compound	case	functional	sum of IAO charges on the outer-shell water molecules [e]
aqueous [WO2(C7H4O3)(OH)2]²⁻	octahedral, singlet, ligand bound by 1 carboxyl O and 1 phenolic O; ligand, in any protonation state: salicylate	ωB97M-V/SMD//B3LYP-D4 with 12 explicit outer waters	-0.43
aqueous [Ta(C6H6NO6)(OH)2(H2O)]	pentagonal bipyramidal, singlet, ligand bound by 1 amine N and 3 carboxyl O; ligand, in any protonation state: nitrilotriacetate	ωB97M-V/SMD//B3LYP-D4 with 12 explicit outer waters	0.08
aqueous [Mg(C10H12N2O8)(H2O)]²⁻	pentagonal bipyramidal, singlet, ligand bound by 2 amine N and 4 carboxyl O; ligand, in any protonation state: ethylenediaminetetraacetate	ωB97M-V/SMD//B3LYP-D4 with 12 explicit outer waters	-0.53